| compound | functional | remark | pKa at 25 °C |
|---|---|---|---|
| aqueous protolytic equilibrium [Ir(OH)(H₂O)₅]²⁺ ⇄ [Ir(OH)₂(H₂O)₄]⁺ + H⁺ | LC-ωPBE-D3(BJ)/SMD//B3LYP-D4 with no outer waters and a literature proton hydration energy | the same calculation in ωB97M-V/SMD missed its lab check; the method's mean absolute error on like measurements is 4.1 log units | 3.4 |